Computed values

| formula | space group | case | functional | remark | result |
|---|---|---|---|---|---|
| TiTa2 | P-3m1 | (0001) surface, 14.1 Å film | DFT-PBE | - | density of states N(E) averaged over approximately E_F ± 0.2 eV 1.667 states/eV per atom |
| Ni3Ga2Sb2 | C2/m | - | DFT-PBE | - | density of states N(E) averaged over approximately E_F ± 0.2 eV 0.468 states/eV per atom |
| hcp Zn(0001) surface | P63/mmc | film 9.9 angstroms in thickness | MS2 | doubtful | density of states N(E) averaged over approximately E_F ± 0.2 eV 0.185 states/eV per atom |
| PdBiSb | P-1 | - | AM05 | - | density of states N(E) averaged over approximately E_F ± 0.2 eV 0.398 states/eV per atom |
| hexagonal HfN(10-10) surface | P63/mmc | film 10.8 angstroms in thickness | DFT-PBEsol | - | density of states N(E) averaged over approximately E_F ± 0.2 eV 0.375 states/eV per atom |
| nickeline (NiAs) | P63/mmc | (10-10) surface, 12.7 Å film | DFT-PBEsol | - | density of states N(E) averaged over approximately E_F ± 0.2 eV 0.632 states/eV per atom |
| rhombohedral In(10-11) surface | R-3m | film 8.6 angstroms in thickness | DFT-PBE | doubtful | density of states N(E) averaged over approximately E_F ± 0.2 eV 0.504 states/eV per atom |
| trigonal NbTiN2(10-10) surface | P-3m1 | film 7.6 angstroms in thickness | DFT-PBEsol | - | density of states N(E) averaged over approximately E_F ± 0.2 eV 0.570 states/eV per atom |
| Pt2Al3 | P-3m1 | - | rSCAN | - | density of states N(E) averaged over approximately E_F ± 0.2 eV 0.163 states/eV per atom |
| monoclinic Ti2GeSi3(010) surface | P2/c | film 8.3 angstroms in thickness | DFT-PBEsol | - | density of states N(E) averaged over approximately E_F ± 0.2 eV 0.563 states/eV per atom |
| B31 RhGe | - | - | DFT-PBEsol | - | density of states N(E) averaged over approximately E_F ± 0.2 eV 0.444 states/eV per atom |
| rock-salt YBi | Fm-3m | (001) surface, 9.4 Å film | WC | - | density of states N(E) averaged over approximately E_F ± 0.2 eV 0.146 states/eV per atom |
| L10 PdAu | P4/mmm | (110) surface, 10.0 Å film | DFT-PBEsol | doubtful | density of states N(E) averaged over approximately E_F ± 0.2 eV 0.868 states/eV per atom |
| osbornite (TiN) | - | (001) surface, film 8.5 angstroms in thickness | DFT-PBE | - | density of states N(E) averaged over approximately E_F ± 0.2 eV 0.529 states/eV per atom |
| tetragonal Hf2TiC3(110) surface | I4/mmm | film 11.3 angstroms in thickness | DFT-PBEsol | - | density of states N(E) averaged over approximately E_F ± 0.2 eV 0.153 states/eV per atom |
| monoclinic Co2AgCu(010) surface | Cm | film 7.7 angstroms in thickness | PW91 | - | density of states N(E) averaged over approximately E_F ± 0.2 eV 0.960 states/eV per atom; spin polarization P close to the Fermi level -66.84 %; maximum atom-resolved spin moment 1.792 μ_B |